{"formula": "Tl3La2NdTe6", "sg": "C2/m", "xc": "HSE06", "remark": "4f levels left out", "calculated electronic band gap E_g with SOC included [eV]": 1.11, "calculated direct gap E_g,dir with spin-orbit coupling included [eV]": 1.88}
{"formula": "IrPd3Na4O8", "sg": "C2/m, monoclinic", "xc": "r²SCAN", "calculated electronic band gap E_g with SOC included [eV]": 0.24}
{"formula": "La6CSb2", "sg": "Fm-3m, cubic", "xc": "r²SCAN+rVV10", "calculated electronic band gap E_g with SOC included [eV]": 0.00}
{"formula": "PuKBr4", "sg": "C2/m, monoclinic", "xc": "r²SCAN+rVV10", "calculated electronic band gap E_g with SOC included [eV]": 0.72}
{"formula": "BiNd3O4Cl4", "sg": "Pmm2, orthorhombic", "xc": "HSE06", "remark": "4f levels left out", "calculated electronic band gap E_g with SOC included [eV]": 4.33, "calculated direct gap E_g,dir with spin-orbit coupling included [eV]": 4.47}
{"formula": "BiErSe3", "sg": "P21/m, monoclinic", "xc": "r²SCAN+rVV10", "remark": "4f levels left out", "calculated electronic band gap E_g with SOC included [eV]": 0.81, "calculated direct gap E_g,dir with spin-orbit coupling included [eV]": 1.07}
{"formula": "IrPaLi2O6", "sg": "R-3, rhombohedral", "xc": "r²SCAN", "calculated electronic band gap E_g with SOC included [eV]": 0.27}
{"formula": "Ra4CmIr3O12", "sg": "C2/m, monoclinic", "xc": "r²SCAN", "calculated electronic band gap E_g with SOC included [eV]": 0.08}
{"formula": "Cd0.75Zn0.25SnAs2", "sg": "I-42d, tetragonal", "case": "chemically disordered alloy", "xc": "HSE06", "calculated electronic band gap E_g with SOC included [eV]": 0.30, "calculated bowing constant of the band gap [eV]": 0.12}
{"formula": "Ir6La4O19", "sg": "I23, cubic", "xc": "r²SCAN", "calculated electronic band gap E_g with SOC included [eV]": 0.07}
{"formula": "HoPbCsBr6", "sg": "P312, trigonal", "xc": "HSE06", "remark": "4f levels left out", "calculated electronic band gap E_g with SOC included [eV]": 3.94, "calculated direct gap E_g,dir with spin-orbit coupling included [eV]": 3.94}
{"formula": "IrCaNa2Cl8", "sg": "P2/m, monoclinic", "xc": "r²SCAN+rVV10", "calculated electronic band gap E_g with SOC included [eV]": 0.50}
{"formula": "ReY3C3", "sg": "Cmcm, orthorhombic", "xc": "r²SCAN", "calculated electronic band gap E_g with SOC included [eV]": 0.00}
{"formula": "Na4La3NpTe8", "sg": "R-3m", "xc": "r²SCAN+rVV10", "calculated electronic band gap E_g with SOC included [eV]": 0.93}
{"formula": "NpIn2Br4Cl2", "sg": "C2/m, monoclinic", "xc": "r²SCAN+rVV10", "calculated electronic band gap E_g with SOC included [eV]": 1.36}
{"formula": "UHgSrBr6", "sg": "P-31c, trigonal", "xc": "r²SCAN+rVV10", "calculated electronic band gap E_g with SOC included [eV]": 0.34}
{"formula": "BiHoBr6", "sg": "C2, monoclinic", "xc": "HSE06", "remark": "4f levels left out", "calculated electronic band gap E_g with SOC included [eV]": 3.24, "calculated direct gap E_g,dir with spin-orbit coupling included [eV]": 3.31}